Computed values

Task: estimate the r2SCAN result for CaLa<sub>2</sub>MgIr [P4/mmm].
Answer: principal EFG component V<sub>zz</sub> at the Ir site -52.9 ×10²¹ V/m², quadrupole asymmetry parameter for iridium 0.00, Ir quadrupolar coupling magnitude 1044 MHz and frequency of the uppermost Ir NQR line 522 MHz

Task: estimate the r2SCAN with HSE06 band edges result for F on O's site in Ba2AlNbO6 [Fm-3m] (remark: further charges may be stable).
Answer: (+/0) charge transition level below the CBM 0.76 eV

Task: estimate the HSE06 result for Ba<sub>2</sub>CaAuO<sub>6</sub> [Fm-3m].
Answer: computed E<sub>gap</sub> 0.2 eV

Task: estimate the r2SCAN result for Ho<sub>3</sub>Ga<sub>5</sub>O<sub>12</sub> [Ia-3d] (at 600 K).
Answer: four-phonon share of heat-carrying phonon scattering in per cent 7 and percentage contribution of tunneling to thermal conductivity 27

Task: estimate the r2SCAN result for Sr<sub>4</sub>SnP [P4/mmm].
Answer: DOS at E<sub>F</sub> with SOC 0.19 per eV per atom

Q: What does r2SCAN give for Rh2(SeO3)3 [P63/m]?
A: The effective mass of the electron polaron is 5.3 mₑ.

Task: estimate the r2SCAN with HSE06 band edges result for carbon on the oxygen site in LiNb<sub>3</sub>O<sub>8</sub> [Cmcm] (site 4c at 0 0.79 0.25).
Answer: (4+/3+) charge transition level below the CBM 1.25 eV

Task: estimate the r2SCAN+rVV10 result for BaAgN [C2/m].
Answer: K<sub>0</sub> 45 GPa